DFT results

clean Pt(111), surface Pt atom (bonded to 9 Pt, and to Mo of the adsorbate; 0.2 Å above the adsorbate-free surface's top heavy atom) beside the adsorbed product of the step MoF6 → MoF5* + F*, θ = 0.94 nm⁻²
functional: r2SCAN+rVV10
remark: the program warned about the relaxation's electronic state; the product may have lower forms
smallest bond length d(Pt–Pt): 2.78 Å
d_max(Pt–Pt): 2.92 Å
length of the Pt-Mo bond to the adsorbed species: 2.46 Å